Task: estimate the DFT (r2SCAN) result for Na3VO3S [R3c].
Answer: mass density 2.61 g/cm3, E_compound − E_competing phases -7 meV/atom and cohesive energy per atom 4.52 eV/atom

Q: What does DFT (r2SCAN) give for K4LiMg3H12 [Im-3m]?
A: The mass density is 1.60 g/cm3, the cohesive energy per atom is 2.15 eV/atom and the D(E_F) is 0.23 per eV per atom.